| compound | case | theory | remark | thermochemical threshold energy at 0 K [eV] |
|---|---|---|---|---|
| the gas-phase dissociative ionization e⁻ + MoH(CO)5 → Mo(CO)5 + H⁺ + 2 e⁻ | - | r²SCAN-D4//ωB97X-D3(BJ) | not checked against measurements | 15.11 |
| gas-phase dissociative ionization e⁻ + Al(iPr) → Al⁺ + iPr + 2 e⁻ | - | CCSD(T)//ωB97X-D3(BJ) | not checked against measurements | 8.56 |
| gas-phase EI fragmentation pathway Co(CO)2(NO) + e⁻ → [Co(CO)2]⁺ + NO + 2e⁻ | - | B2GP-PLYP-D3(BJ)//ωB97X-D3(BJ) | not checked against measurements | 8.27 |
| gas-phase dissociative electron attachment e⁻ + IrCp(C2Me2)(CO) → Ir(C2Me2)(CO) + Cp⁻ | C2Me2: 2-butyne | r²SCAN-D4//ωB97X-D3(BJ) | not checked against measurements | 1.86 |
| gas-phase ion-pair formation e⁻ + Si(NMe2)3(NEtMe) → Si(NMe2)3⁻ + NEtMe⁺ (rearranged) + e⁻ | - | r²SCAN-D4//ωB97X-D3(BJ) | not checked against measurements | 8.29 |
| gas-phase electron–SiF3I collision process yielding the SiF2I⁺ fragment ion, a neutral F atom and 2 free electrons | - | PBE0-D3(BJ)//ωB97X-D3(BJ) | not checked against measurements | 14.68 |
| formation of the RuO(OH)⁺/OH⁻ ion pair in electron collisions with free RuO(OH)2 molecules | - | r²SCAN-D4//ωB97X-D3(BJ) | not checked against measurements; a ground state's spin is unsure | 10.63 |
| gas-phase dissociative electron attachment e⁻ + SnH2Ph → SnHPh + H⁻ | - | ωB97M-V//ωB97X-D3(BJ) | not checked against measurements | 1.16 |
| gas-phase dissociative ionization e⁻ + ZnH(OtBu) → ZnH⁺ + OtBu + 2 e⁻ | - | r²SCAN-D4//ωB97X-D3(BJ) | not checked against measurements | 11.76 |
| gas-phase dissociative ionization e⁻ + HiPr-fmd → (CH3)2CHNHCHNC(CH3)2 + H⁺ + 2 e⁻ | parent molecule: N,N'-diisopropylformamidine | ωB97M-V//ωB97X-D3(BJ) | - | 17.05 |
| gas-phase dissociative electron attachment e⁻ + SnF4(NCMe) → SnF4⁻ + MeCN | NCMe: acetonitrile | ωB97M-V//ωB97X-D3(BJ) | not checked against measurements | -1.71 |
| the gas-phase dissociative electron attachment e⁻ + Sb(NH2) → Sb + NH2⁻ | - | CCSD(T)//ωB97X-D3(BJ) | not checked against measurements; a ground state's spin is unsure | 1.53 |